| crystal | symmetry | case | method | remark | result |
|---|---|---|---|---|---|
| 2×1-reconstructed Ge(100) with OH and H sharing each dimer and no alternation of the OH side along the row | - | reaction O-H* + MoO2Cl2 → O-MoO2Cl* + HCl (first ligand exchange), 1.28 nm² cell | HSE06-D3(BJ)//r2SCAN+rVV10 with a ωB97M-V cluster correction | r2SCAN+rVV10 missed its lab check on barriers | activation barrier (from the adsorbed state) 0.74 eV; transition-state energy (relative to the separated reactants) -0.59 eV; reverse barrier (from the adsorbed products) 0.26 eV; overall barrier (largest rise from any state to a later one, desorption included) 0.74 eV |
| hydroxylated monoclinic ZrO2(001), with 7.5 bridging OH per nm² | - | reaction O-HfCl3* + H2O → O-HfCl2(OH)* + HCl (co-reactant's ligand exchange; following O-H* + HfCl4 → O-HfCl3* + HCl; the grafted Hf is bonded to two O and one OH of the surface), 1.07 nm² cell | HSE06-D3(BJ)//r2SCAN+rVV10 | not checked against measurements | adsorption energy before reaction (negative if bound) -1.17 eV |
| a 4-atom Bi cluster on Cu(111) | - | lowest form found, unreacted with the surface | RPBE | the same calculation in r2SCAN+rVV10 missed its lab check; a larger cell may hold a lower, longer shape | binding energy per atom against isolated adatoms (positive if bound) 0.25 eV; energy to detach one atom as an isolated adatom 0.27 eV; binding energy per atom against free atoms (positive if bound) 2.62 eV; energy to split into adsorbed clusters of 2 and 2 atoms 0.50 eV |
| gas-phase reaction ZrF4(SMe2) → ZrF4 + Me2S | - | - | CCSD(T)//PBE0-D3(BJ) | not checked against measurements | bond dissociation enthalpy at 298 K 70.6 kJ/mol |
| single gas-phase pair of neutral B and Y atoms | - | lowest electronic state found, positive if the Y end is positive | scalar-relativistic r2SCAN | - | dipole moment (1.5 Å apart) 6.44 D; dipole moment (1.6 Å apart) 6.64 D; dipole moment (1.8 Å apart) 4.22 D; dipole moment (2 Å apart) 3.85 D |
| amorphous Ga2O3 | - | Ga atom (bonded to 4 O; 3.04 Å from the defect) at an O vacancy (charge +2; the missing O was bonded to 3 Ga; nearest metals Ga at 2.3 Å, Ga at 2.4 Å, Ga at 2.7 Å, Ga at 3.0 Å and Ga at 3.3 Å) | r2SCAN | such values missed their lab check; a learned potential made the glass | quadrupole coupling C_Q of ⁷¹Ga 29.1 MHz; field-gradient asymmetry η 0.39 |
| 4H-SiC | P63mc | Ga on Si's site next to a vacancy of C, on the hexagonal site of Si and the quasi-cubic site of C, net spin 0 μB at charge +1 and 1 μB at charge 0 | HSE06 + one-dimensional multiphonon theory | from an extrapolated curve; other routes probably dominate; such values missed their lab check badly, and real capture can be far faster | direct multiphonon capture cross-section at 300 K (electron capture at charge +1) 3e-18 cm²; direct multiphonon capture cross-section at 150 K (electron capture at charge +1) 3.4e-18 cm²; direct multiphonon capture cross-section at 450 K (electron capture at charge +1) 3.6e-18 cm²; direct multiphonon capture coefficient at 300 K (electron capture at charge +1) 5.8e-11 cm³/s; activation energy of the capture cross-section near 300 K (electron capture at charge +1) 0.01 eV |
| bixbyite In2O3 | Ia-3 | interstitial H next to interstitial O, charge +1, C1 symmetry, atom: the defect's O, with 1 H, 1 O and 2 In as neighbours | r2SCAN | - | on-site force constant (stiffest axis, with all other atoms held) 27.5 eV/Å²; on-site force constant (middle axis, with all other atoms held) 15.4 eV/Å²; on-site force constant (softest axis, with all other atoms held) 4.19 eV/Å² |